Computed values

formula; symmetry; case; method; result
Cu5Ni; P-3m1, no. 164; -; r²SCAN; "D_calc 9.245 g/cm3; average nearest-neighbor distance 2.502 Å; a 2.512 Å; unit cell dimension c 12.37 Å; average of the 12 shortest interatomic distances from the Ni site 2.502 Å"
MnFe9CoPt; I4/mmm; I4/mmm order with 0% unlike pairs; GGA-PBEsol; computed electronic band gap 0.00 eV
NaSeO4; P-1, no. 2; -; GGA-PBEsol; conduction-band effective mass 0.96 mₑ
SnCu2S2Te; Imm2, no. 44; -; HSE; volume per atom 23.0 Å^3/atom